amorphous InGaZnO4 of low density (5.24 g/cm³), O atom (bonded to 2 In and 1 Ga; to 3 In and 1 Ga without the defect; 3.06 Å from the defect) at an O vacancy (charge 0; the missing O was bonded to 2 In and 1 Ga; nearest metals In at 1.7 Å, In at 1.8 Å, Ga at 2.2 Å, Ga at 2.9 Å and In at 3.4 Å); LAK on r2SCAN geometries (remark: such values missed their lab check; a learned potential made the glass); oxygen-17 quadrupolar coupling C_Q: 4.56 MHz